Computed values

With RPBE on r2SCAN geometries, we obtain for an W atom dissolved interstitially in amorphous Ru80P20 (relaxed from the largest voids, site-averaged) (remark: the same calculation in r2SCAN missed its lab check; a learned potential made the glass; some hops don't start from their lowest state; single hops understate the barrier to diffusion) a barrier of the easiest single hop of 1.34 eV.
With PBEsol on r2SCAN geometries, we obtain for an Mo atom dissolved interstitially in amorphous WSi2 (relaxed from the largest voids, site-averaged) (remark: the same calculation in r2SCAN missed its lab check; a learned potential made the glass; single hops understate the barrier to diffusion) a barrier of the easiest single hop of 1.23 eV and a solution energy at the easiest hop's saddle (against bulk Mo) of 0.76 eV.
With PBEsol on r2SCAN geometries, we obtain for an Ru atom dissolved interstitially in amorphous Ru50Zr50 (relaxed from the largest voids, site-averaged) (remark: the same calculation in r2SCAN missed its lab check; a learned potential made the glass; single hops understate the barrier to diffusion) a barrier of the easiest single hop of 1.16 eV.
With PBEsol on r2SCAN geometries, we obtain for an Mo atom dissolved interstitially in amorphous W2N (relaxed from the largest voids, site-averaged) (remark: the same calculation in r2SCAN missed its lab check; a learned potential made the glass; the glass settled further at some sites; some hops end in hardly any well; single hops understate the barrier to diffusion) a barrier of the easiest single hop of 1.08 eV and a solution energy at the easiest hop's saddle (against bulk Mo) of 1.49 eV.
Calculations on an Ag atom dissolved interstitially in amorphous Ta75Si25 (relaxed from the largest voids, site-averaged) with PBEsol on r2SCAN geometries (remark: the same calculation in r2SCAN missed its lab check; a learned potential made the glass; some hops end in hardly any well; some hops don't start from their lowest state; single hops understate the barrier to diffusion) yield a barrier of the easiest single hop of 1.03 eV and a solution energy at the easiest hop's saddle (against bulk Ag) of 3.19 eV.
Calculations on an Au atom dissolved interstitially in amorphous Pd78Cu6Si16 (relaxed from the largest voids, site-averaged) with RPBE on r2SCAN geometries (remark: the same calculation in r2SCAN missed its lab check; a learned potential made the glass; other atoms move most in some hops; some hops end in hardly any well; single hops understate the barrier to diffusion) yield a barrier of the easiest single hop of 0.66 eV.
Calculations on an Mg atom dissolved interstitially in amorphous Ru37Ta37N26 (relaxed from the largest voids, site-averaged) with r²SCAN (remark: this method missed its lab check; a learned potential made the glass; single hops understate the barrier to diffusion) yield a barrier of the easiest single hop of 1.77 eV and a solution energy at the easiest hop's saddle (against bulk Mg) of 2.23 eV.
With RPBE on r2SCAN geometries, we obtain for an Rh atom dissolved interstitially in amorphous Zr41Si11N48 (relaxed from the largest voids, site-averaged) (remark: the same calculation in r2SCAN missed its lab check; a learned potential made the glass; single hops understate the barrier to diffusion) a barrier of the easiest single hop of 1.01 eV and a solution energy at the easiest hop's saddle (against bulk Rh) of 0.97 eV.
With r²SCAN, we obtain for an extra Ru atom in amorphous Ni50Ta50 (relaxed from the largest voids, mean over sites) (remark: this method missed its lab check; a learned potential made the glass; single hops understate the barrier to diffusion) a barrier of the easiest single hop of 1.39 eV.